With GFN1-xTB (tight binding), we obtain for ZrWS4 [P-6m2] (remark: doubtful: it relaxed to a cell whose proportions differ from the given one's by over 8%) a lowest optical phonon at the zone centre (negative if imaginary) of 23.73 cm⁻¹.
Calculations on IrPt3Si4 [Pm] with DFT (PBE) yield a lowest optical phonon at the zone centre (negative if imaginary) of 31.63 cm⁻¹.
With CHGNet 0.3.0 (machine-learned potential), we obtain for InBiNi2O6 [R3] a lowest optical phonon at the zone centre (negative if imaginary) of 94.31 cm⁻¹.
Calculations on YCuOTe [Pmm2] with DFT (PBEsol) yield a lowest optical phonon at the zone centre (negative if imaginary) of 56.50 cm⁻¹.
Calculations on InGa3As4 [Amm2] (+4.5% equibiaxial strain in (001)) with SevenNet-0 (machine-learned potential) yield a lowest optical phonon at the zone centre (negative if imaginary) of 57.96 cm⁻¹.
Calculations on Sr2RuNbO6 [P4/mmm] with SevenNet-0 (machine-learned potential) yield a lowest optical phonon at the zone centre (negative if imaginary) of 56.70 cm⁻¹.
Calculations on wurtzite ZnO with revPBE+D3(BJ) yield a lowest optical phonon at the zone centre (negative if imaginary) of 89.23 cm⁻¹.
Calculations on ZrHfH2 [Pmm2] with PET-OMat-S (machine-learned potential) yield a lowest optical phonon at the zone centre (negative if imaginary) of 44.25 cm⁻¹.